{"formula": "In7Pb2", "sg": "P-31m", "xc": "DFT-LDA", "average volume per atom [Å3/atom]": 25.8}